Calculated properties

We ran r2SCAN+U+rVV10 on NiOBr (space group #129) and found that its Ni-site V$_{zz}$ is 1.82 ×10²¹ V/m², its Ni-site field-gradient asymmetry parameter is 0.00, its abs(C$_Q$) for Ni is 7.13 MHz, its highest pure quadrupole resonance frequency of nickel is 3.56 MHz, its O-site V$_{zz}$ is -5.38 ×10²¹ V/m² and its O-site field-gradient asymmetry parameter is 0.01. We ran r2SCAN+rVV10 on SnCu$_2$AgTe$_4$ (space group #121) and found that its Ag-site V$_{zz}$ is -0.07 ×10²¹ V/m², its Ag-site field-gradient asymmetry parameter is 0.00, its Cu-site V$_{zz}$ is -0.43 ×10²¹ V/m², its Cu-site field-gradient asymmetry parameter is 0.00, its abs(C$_Q$) for Cu is 2.29 MHz and its highest pure quadrupole resonance frequency of copper is 1.15 MHz. When SnNi$_8$Sc$_3$ (space group #160) is calculated with r2SCAN, the Sn-site V$_{zz}$ is 1.42 ×10²¹ V/m² and the Sn-site field-gradient asymmetry parameter is 0.00. When CrAlF$_5$ (space group #71) is calculated with r2SCAN+U, the Al-site V$_{zz}$ is 0.86 ×10²¹ V/m², the Al-site field-gradient asymmetry parameter is 0.02, the abs(C$_Q$) for Al is 3.06 MHz, the highest pure quadrupole resonance frequency of aluminum is 0.919 MHz, the Cr-site V$_{zz}$ is 7.36 ×10²¹ V/m² and the Cr-site field-gradient asymmetry parameter is 0.33. When Sr2InAlSe5 (space group Cmc21) is calculated with r2SCAN+rVV10, the In-site V$_{zz}$ is 3.26 ×10²¹ V/m², the In-site field-gradient asymmetry parameter is 0.09, the abs(C$_Q$) for In is 60.9 MHz, the highest pure quadrupole resonance frequency of indium is 10.1 MHz, the Al-site V$_{zz}$ is -1.06 ×10²¹ V/m² and the Al-site field-gradient asymmetry parameter is 0.83. We ran r2SCAN on Sc2Ta4Zn3C3 (space group C2/c) and found that its Sc-site V$_{zz}$ is 3.85 ×10²¹ V/m², its Sc-site field-gradient asymmetry parameter is 0.22, its abs(C$_Q$) for Sc is 20.5 MHz and its highest pure quadrupole resonance frequency of scandium is 4.37 MHz. We ran r2SCAN on Hf$_2$PbC (hafnium lead carbide) (space group #194) and found that its C-site V$_{zz}$ is 0.10 ×10²¹ V/m² and its C-site field-gradient asymmetry parameter is 0.00. We ran r2SCAN on Hf3TiZn2 (space group P4mm) and found that its Ti-site V$_{zz}$ is 0.27 ×10²¹ V/m², its Ti-site field-gradient asymmetry parameter is 0.00, its abs(C$_Q$) for Ti is 1.63 MHz and its highest pure quadrupole resonance frequency of titanium is 0.349 MHz. We ran r2SCAN on delafossite CuSmO$_2$ and found that its Cu-site V$_{zz}$ is -9.18 ×10²¹ V/m², its Cu-site field-gradient asymmetry parameter is 0.00, its abs(C$_Q$) for Cu is 48.8 MHz, its highest pure quadrupole resonance frequency of copper is 24.4 MHz, its O-site V$_{zz}$ is 4.82 ×10²¹ V/m² and its O-site field-gradient asymmetry parameter is 0.00. We ran r2SCAN on Ti3Ir2Ga3 (space group P-62m) and found that its Ti-site V$_{zz}$ is 5.23 ×10²¹ V/m², its Ti-site field-gradient asymmetry parameter is 0.53, its abs(C$_Q$) for Ti is 31.2 MHz, its highest pure quadrupole resonance frequency of titanium is 6.50 MHz, its Ga-site V$_{zz}$ is -6.50 ×10²¹ V/m² and its Ga-site field-gradient asymmetry parameter is 0.16. When VTi$_2$Se$_4$ (space group #12) is calculated with r2SCAN, the Ti-site V$_{zz}$ is 3.32 ×10²¹ V/m², the Ti-site field-gradient asymmetry parameter is 0.98, the abs(C$_Q$) for Ti is 19.8 MHz, the highest pure quadrupole resonance frequency of titanium is 3.81 MHz, the V-site V$_{zz}$ is -0.56 ×10²¹ V/m² and the V-site field-gradient asymmetry parameter is 0.21. We ran r2SCAN+U on MnAlO$_5$P (space group #14) and found that its Mn-site V$_{zz}$ is 5.43 ×10²¹ V/m², its Mn-site field-gradient asymmetry parameter is 0.43, its abs(C$_Q$) for Mn is 43.4 MHz, its highest pure quadrupole resonance frequency of manganese is 12.6 MHz, its Al-site V$_{zz}$ is 1.54 ×10²¹ V/m² and its Al-site field-gradient asymmetry parameter is 0.45.